DFT results

CuO (No. 131), substitutional Mn on the Cu site (Mn_Cu), site fraction 1/16
functional: hybrid DFT (HSE06)
cell spin magnetic moment: 3.205 μ_B
maximum atom-resolved spin moment: 3.403 μ_B

Mn4NiAuN2 (No. 187), (11-20) surface, film 5.6 angstroms in thickness
functional: DFT (r2SCAN)
near-Fermi-level density of states (DOS, window half-width ≈ 0.2 eV): 0.481 states/eV per atom
spin polarization ratio near the Fermi energy: 4.39 %
maximum atom-resolved spin moment: 3.845 μ_B

PbO2 (No. 62)
functional: DFT (PBEsol)
E_form: -0.89 eV atom⁻¹
experimental value: PbO2 (tetragonal, P42/mnm): formation enthalpy = -277.4 kJ/mol (298 K)

Sc3AsTe (P21/m)
functional: DFT-LDA
remark: doubtful: it includes the strain energy of another functional's geometry
E_form: -1.11 eV atom⁻¹

Hf2MoIn (No. 123), (1 1 0) surface, film 7.2 angstroms in thickness
functional: MGGAC
near-Fermi-level density of states (DOS, window half-width ≈ 0.2 eV): 0.945 states/eV per atom

V4Ru4Ni5 (No. 87), (1 0 0) surface, film 13.8 angstroms in thickness
functional: mBEEF
near-Fermi-level density of states (DOS, window half-width ≈ 0.2 eV): 0.879 states/eV per atom

Cu3Sn2Bi (No. 194)
functional: MACE-MPA-0 (machine-learned potential)
Hill shear modulus: 21.35 GPa
isotropic Young's modulus in the Voigt–Reuss–Hill (VRH) scheme: 57.84 GPa
elastic modulus C11: 91.56 GPa
elastic modulus C12: 64.93 GPa
elastic modulus C13: 46.14 GPa
elastic modulus C33: 99.87 GPa

Rb2NaRuF6 (No. 225), (1 1 0) surface, film 12.0 angstroms in thickness
functional: hybrid DFT (HSE06)
EA: 3.44 eV

Ta9MoNb2C6 (No. 8), two solute atoms near each other
functional: HISS
near-Fermi-level density of states (DOS, window half-width ≈ 0.4 eV): 0.254 states/eV per atom

Ga3Al3PAs5 (No. 25), neutral antisite Ga on the As sublattice (Ga_As) (next to 4 Al), supercell of 24 atoms
functional: DFT (r2SCAN)
remark: doubtful: the moment doesn't fit the electron count, so bands are partly filled on this k-mesh
cell spin magnetic moment: 1.082 μ_B
maximum atom-resolved spin moment: 0.199 μ_B

ZrTaW4 (No. 186)
functional: BLYP
remark: doubtful: it includes the strain energy of another functional's geometry
E_form: -0.03 eV atom⁻¹

SrCaSi (No. 216), (1 1 0) surface, film 5.2 angstroms in thickness
functional: MS-PBEl
EA: 2.15 eV

Y2Pt2GaSn2 (No. 1)
functional: PET-MAD-S 1.6 (machine-learned potential)
mixing enthalpy with respect to C2/m Y2Pt2Ga3 and C2/m Y2Pt2Sn3: -5.176 meV per atom

HfTi2VN4 (No. 99), neutral N vacancy (Vac_N) (next to 1 Hf, 1 Ti and 4 V), supercell of 32 atoms
functional: DFT (r2SCAN)
mean outward displacement of first-shell atoms from the defect site: -0.117 Å
max. displacement of host atoms: 0.151 Å

HfRh4Ga3 (P4/mmm), Si substituting for Ga (site 2 of 3), 1 in 12
functional: r²SCAN+SOC
near-Fermi-level density of states (DOS, window half-width ≈ 0.4 eV): 0.360 states/eV per atom

LaAuGa2Al4 (No. 123)
functional: DFT-LDA
remark: doubtful: it includes the strain energy of another functional's geometry
E_form: -0.52 eV atom⁻¹